formula  symmetry  theory  electron effective mass [m_e]
Al2BN2P  Imm2  SCAN  0.33
RbIBr2  P63/mmc  PBEsol  0.82